First-principles data

[GGA-PBE] Br3FeTl [Amm2]: theoretical density = 5.46 g/cm3, E_coh = 2.82 eV per atom